DFT results

Zr2Zn7 (space group R-3m); r2SCAN meta-GGA; electrons per atom (filled shells, Zr 4d): 3.6; band centre from the Fermi level (filled shells, Zr 4d): -1.62 eV; electrons per atom (filled shells, Zn 3d): 10; band centre from the Fermi level (filled shells, Zn 3d): -7.63 eV
GaAlSb2 (space group P-4m2); r2SCAN+rVV10; electrons per atom (filled shells, Sb 5p): 3.5; band centre from the valence band top (filled shells, Sb 5p): -2.78 eV
rhombohedral CuCo3S8 (space group R-3); r2SCAN meta-GGA; electrons per atom (filled shells, Cu 3d): 9.6; band centre from the Fermi level (filled shells, Cu 3d): -2.62 eV; electrons per atom (filled shells, Co 3d): 7.7; band centre from the Fermi level (filled shells, Co 3d): -2.15 eV; electrons per atom (filled shells, S 3p): 4.4; band centre from the Fermi level (filled shells, S 3p): -5.06 eV
triclinic VNi4Pt4 (space group P1); r2SCAN meta-GGA; electrons per atom (filled shells, V 3d): 3.8; band centre from the Fermi level (filled shells, V 3d): -2.58 eV; electrons per atom (filled shells, Ni 3d): 8.8; band centre from the Fermi level (filled shells, Ni 3d): -2.02 eV; electrons per atom (filled shells, Pt 5d): 9.0; band centre from the Fermi level (filled shells, Pt 5d): -4.01 eV
MgMo6S8 (space group R-3); r2SCAN meta-GGA; electrons per atom (filled shells, Mo 4d): 5.2; band centre from the Fermi level (filled shells, Mo 4d): -2.67 eV; electrons per atom (filled shells, S 3p): 4.5; band centre from the Fermi level (filled shells, S 3p): -3.85 eV
orthorhombic BaSeCl (space group Immm); r2SCAN+rVV10; electrons per atom (filled shells, Ba 5p): 6.0; band centre from the valence band top (filled shells, Ba 5p): -12.44 eV; electrons per atom (filled shells, Se 4p): 4.8; band centre from the valence band top (filled shells, Se 4p): -1.88 eV; electrons per atom (filled shells, Cl 3p): 5.8; band centre from the valence band top (filled shells, Cl 3p): -3.42 eV
tetragonal Ge5AsTe4 (space group I4/mmm); r2SCAN+rVV10; electrons per atom (filled shells, Ge 4s): 1.8; band centre from the Fermi level (filled shells, Ge 4s): -7.52 eV; electrons per atom (filled shells, Ge 4p): 2.2; electrons per atom (filled shells, As 4s): 1.7; band centre from the Fermi level (filled shells, As 4s): -10.45 eV; electrons per atom (filled shells, As 4p): 3.4
orthorhombic Li4Gd3Pb4 (space group Immm); r2SCAN meta-GGA; electrons per atom (filled shells, Gd 5d): 2.1; band centre from the Fermi level (filled shells, Gd 5d): -1.70 eV; electrons per atom (filled shells, Gd 4f): 7.0; band centre from the Fermi level (filled shells, Gd 4f): -5.84 eV; electrons per atom (filled shells, Pb 6s): 1.5; band centre from the Fermi level (filled shells, Pb 6s): -8.52 eV
CuGa2Se4 (space group I-42m); r2SCAN meta-GGA; electrons per atom (filled shells, Cu 3d): 9.6; band centre from the Fermi level (filled shells, Cu 3d): -2.04 eV; electrons per atom (filled shells, Ga 4s): 1.0; band centre from the Fermi level (filled shells, Ga 4s): -7.30 eV; electrons per atom (filled shells, Ga 4p): 1.7; electrons per atom (filled shells, Se 4p): 4.5
tetragonal Sr2Pt3GeSi4 (space group P-4m2); r2SCAN meta-GGA; electrons per atom (filled shells, Pt 5d): 9.0; band centre from the Fermi level (filled shells, Pt 5d): -4.11 eV; electrons per atom (filled shells, Ge 4s): 1.5; band centre from the Fermi level (filled shells, Ge 4s): -8.48 eV; electrons per atom (filled shells, Ge 4p): 2.8; band centre from the Fermi level (filled shells, Ge 4p): -4.34 eV
tetragonal YMg4S5 (space group I4/mmm); r2SCAN meta-GGA; electrons per atom (filled shells, Y 4d): 2.3; electrons per atom (filled shells, S 3p): 5.3; band centre from the Fermi level (filled shells, S 3p): -5.57 eV
orthorhombic LiEuAs (space group Pnma); r2SCAN meta-GGA; electrons per atom (filled shells, Eu 5d): 1.5; electrons per atom (filled shells, Eu 4f): 6.9; band centre from the Fermi level (filled shells, Eu 4f): -0.33 eV; electrons per atom (filled shells, As 4s): 1.5; band centre from the Fermi level (filled shells, As 4s): -10.74 eV; electrons per atom (filled shells, As 4p): 4.1